cuprite Cu2O, point defect Co_Cu, substituted fraction x = 1/16 by PBE → total magnetization of the cell 2 μ_B, maximum spin magnetic moment on a single atom 1.875 μ_B